HSE06 ΔSCF on r2SCAN geometries run on baddeleyite-type hafnium oxide, F_O–Mg_Hf complex, charge -1, on the O site with 3 Hf at 2.04 to 2.14 Å, atom: Hf with 6 O at 2.03 to 2.22 Å and 1 F at 2.13 Å, 2.1 Å from the defect (remark: such values missed their lab check, which had only other elements; the frozen core may make Hf's shifts 10 to 20% too large) finished: ΔBE(Hf 4f) vs. defect-free bulk = 0.17 eV
r2SCAN ΔSCF run on amorphous HfO2 between TiN(001) electrodes with 5.2 more O per nm², Hf atom (bonded to 7 O at 2.07 to 2.38 Å and 1 F at 2.61 Å; bonded to the added F; 3.4 Å into the amorphous HfO2 from the electrode's outer plane) at F on O's site (1.9 Å into the amorphous HfO2 from the electrode's outer plane) in a stack (remark: atoms' shifts narrowly missed their lab check; one small model of the interface; the stack has a lower, rebuilt form; a final state screened by an electron from the metal, up to 1 eV under the poorly screened one; the shift's zero is unsure by a few tenths of an eV; the frozen core made Hf's shifts 21% too large in test molecules) finished: Hf 4f binding energy shift with respect to the average in defect-free amorphous HfO2 at 3–5.5 Å from the metal = 0.68 eV
r2SCAN ΔSCF on HSE06 geometries run on orthorhombic HfO2(100)/amorphous Al2O3 stack, Hf atom (bonded to 7 O at 1.95 to 2.81 Å; 1.2 Å into the orthorhombic HfO2 from the interface) in a stack (remark: atoms' shifts narrowly missed their lab check; one small model of the interface; the frozen core made Hf's shifts 21% too large in test molecules) finished: Hf 4f core-level shift relative to the mean binding energy inside orthorhombic HfO2 = -0.14 eV
r2SCAN ΔSCF on HSE06 geometries run on amorphous SiO2 with an amorphous HfO2 overlayer, Hf atom (bonded to 6 O at 1.97 to 2.73 Å; 2.1 Å from the defect's centre; 4.8 Å into the amorphous HfO2 from the interface) at an O vacancy (charge +1; spin moment 1 μB; 5.5 Å into the amorphous HfO2 from the interface) in a stack (remark: atoms' shifts narrowly missed their lab check; one small model of the interface; the mean of any spin-split line; the frozen core made Hf's shifts 21% too large in test molecules) finished: Hf 4f BE shift vs. the same atom without the defect = -0.22 eV
r2SCAN ΔSCF run on HfZrO4 (HZO) [No. 7], V_Zr–H_i complex, polar orthorhombic phase, Hf and Zr in alternate (001) planes, charge -3, atom: Hf with 7 O at 1.99 to 2.29 Å, 3.4 Å from the defect (remark: such values missed their lab check, which had only other elements; the frozen core may make Hf's shifts 10 to 20% too large) finished: ΔBE(Hf 4f) vs. defect-free bulk = -0.74 eV, Hf 4f initial-state CLS vs. defect-free bulk = -0.72 eV, final-state relaxation contribution to the Hf 4f BE shift from the perfect-lattice value = -0.02 eV
HSE06 ΔSCF run on orthorhombic Hf0.5Zr0.5O2(100)/amorphous SiO2 stack, Hf atom (bonded to 6 O at 2.10 to 2.34 Å and 1 Si at 2.83 Å; 1.9 Å from the defect's centre; 1.3 Å into the orthorhombic Hf0.5Zr0.5O2 from the interface) at an O vacancy (charge -1; spin moment 1 μB; 0.3 Å into the orthorhombic Hf0.5Zr0.5O2 from the interface) in a stack (remark: atoms' shifts narrowly missed their lab check; one small model of the interface; the alloy is an ordered stand-in; the mean of any spin-split line; the frozen core made Hf's shifts 21% too large in test molecules) finished: core-level Hf 4f binding-energy shift (relative to the mean line inside the orthorhombic Hf0.5Zr0.5O2 without the defect) = -1.26 eV